Relaxed structures from a DFT study of Al in place of Zr paired with a vacancy of O at the 180° domain wall on (010) in polar orthorhombic (Pca21) ZrO2

They can include metastable forms and reference structures, such as a clean host or a free molecule. Learned potentials proposed many of the starting structures, and made any amorphous part.

The defect with the wall at one place (AlO111Zr55, charge +1), relaxed in r2SCAN+rVV10:
167
Lattice="5.0826 5.2714 0 -5.0826 5.2714 0 0.0007 0.0002 35.3542" pbc="T T T"
O -1.217 1.377 0.21
O -3.762 6.533 0.217
O 1.32 6.533 0.216
O -1.217 6.649 0.21
Zr 0.085 2.823 1.151
Zr -2.456 5.105 1.159
Zr 2.626 5.105 1.159
Zr 0.085 8.094 1.151
O -3.104 3.328 2.129
O 1.978 3.328 2.129
O -0.557 4.617 2.127
O -0.557 9.888 2.127
O -0.541 1.985 2.894
O -3.076 5.974 2.898
O 2.006 5.975 2.897
O -0.541 7.257 2.896
Zr 0.133 0.201 3.853
Zr -2.407 2.502 3.86
Zr 0.132 5.473 3.854
Zr -2.406 7.773 3.861
O -1.133 3.912 4.842
O -3.672 4.081 4.842
O 1.413 4.081 4.842
O -1.133 9.183 4.845
O -1.124 1.273 5.241
O -1.123 6.547 5.245
O -3.669 6.722 5.242
O 1.415 6.721 5.242
Zr 0.14 2.853 6.2
Zr -2.402 5.16 6.21
Zr 2.682 5.159 6.207
Zr 0.145 8.125 6.203
O -3.094 3.395 7.216
O 1.976 3.403 7.225
O -0.55 4.634 7.218
O -0.557 9.9 7.222
O -0.535 2.005 7.922
O -3.064 6.036 7.931
O 2.011 6.038 7.933
O -0.527 7.279 7.934
Zr 0.177 0.236 8.903
Zr -2.359 2.546 8.907
Zr 0.186 5.506 8.894
Zr -2.36 7.831 8.905
O -1.079 3.934 9.917
O -3.632 4.13 9.919
O 1.469 4.156 9.944
O -1.095 9.208 9.934
O -1.075 1.284 10.279
O 1.47 1.526 10.282
O -1.06 6.576 10.296
O 1.475 6.784 10.314
Zr -2.332 5.207 11.248
Zr 0.189 2.905 11.271
Zr 2.714 5.227 11.29
Zr 0.175 8.148 11.261
O -3.151 3.496 12.322
O -0.545 4.669 12.341
O -0.62 9.861 12.336
O 1.926 3.509 12.41
O -0.591 2.002 12.883
O -3.037 6.13 12.891
O 2.021 6.076 13.043
O -0.478 7.286 13.031
Zr -2.348 2.632 13.944
Zr -4.789 5.554 13.854
Zr -2.23 7.919 13.973
Zr 0.269 5.506 14.057
O -1.061 3.957 14.974
O -3.59 4.266 15.027
O 1.485 1.635 15.125
O -0.97 1.327 15.193
O -1.045 9.259 15.157
O 1.505 4.27 15.426
O -1.021 6.575 15.399
O 1.544 6.957 15.412
Zr 0.152 2.777 16.312
Zr -2.367 5.287 16.335
Zr 2.968 5.491 16.453
Zr 0.181 8.202 16.472
O -0.656 4.531 17.403
O -3.232 3.668 17.485
O -3.339 6.957 17.536
O -1.144 1.923 17.615
O 4.417 4.617 17.701
O 1.734 5.93 18.017
O -0.673 7.178 18.091
Zr 2.53 7.678 19.013
Zr 0.031 5.372 19.069
Zr -2.465 7.617 19.21
Al -0.109 10.361 19.397
O 1.317 3.903 19.896
O -1.262 3.718 20.025
O 1.218 9.233 20.025
O -1.234 9.024 20.134
O 3.854 6.322 20.237
O -3.849 6.425 20.25
O -1.287 6.395 20.441
O 1.3 6.562 20.462
Zr 0.019 2.652 21.358
Zr -2.55 4.958 21.411
Zr 2.564 5.023 21.408
Zr 0.044 7.962 21.46
O 1.896 3.172 22.269
O -0.618 4.479 22.327
O 1.897 8.476 22.37
O -0.644 9.782 22.385
O -0.699 1.841 23.056
O 1.883 5.836 23.134
O -3.217 5.869 23.09
O -0.669 7.127 23.142
Zr -0.008 0.085 24.121
Zr -0.012 5.338 24.1
Zr -2.55 7.647 24.099
Zr 2.536 7.633 24.134
O 1.236 3.804 25.018
O -1.309 3.923 25.024
O 3.77 3.932 25.035
O 1.235 9.079 25.033
O -1.287 6.452 25.47
O 3.81 6.461 25.467
O -3.818 6.568 25.459
O 1.257 6.555 25.476
Zr -0.022 2.74 26.44
Zr -2.569 5.023 26.446
Zr 2.513 5.022 26.446
Zr -0.036 8.004 26.435
O -1.91 3.241 27.382
O 0.624 4.536 27.378
O -1.918 8.51 27.386
O 0.62 9.809 27.379
O 0.64 1.9 28.155
O -1.909 5.887 28.16
O 3.174 5.89 28.154
O 0.635 7.175 28.158
Zr -0.015 0.118 29.14
Zr -0.016 5.392 29.142
Zr 2.523 7.687 29.146
Zr -2.558 7.685 29.15
O 1.254 3.833 30.09
O -1.289 3.989 30.09
O 3.793 3.989 30.091
O 1.255 9.105 30.091
O -1.278 1.355 30.502
O -3.822 6.471 30.507
O 1.261 6.471 30.506
O -1.276 6.625 30.506
Zr -0.006 2.773 31.482
Zr -2.544 5.07 31.49
Zr 2.538 5.071 31.49
Zr -0.005 8.045 31.483
O -1.876 3.285 32.441
O 0.659 4.573 32.438
O -1.876 8.556 32.44
O 0.659 9.844 32.438
O 0.688 1.947 33.212
O -1.86 5.926 33.214
O 3.224 5.926 33.213
O 0.688 7.218 33.212
Zr 0.044 0.169 34.185
Zr 0.044 5.44 34.185
Zr -2.498 7.722 34.193
Zr 2.584 7.721 34.193
O -1.195 3.894 35.128
O -3.732 4.013 35.122
O 1.35 4.013 35.121
O -1.195 9.166 35.128
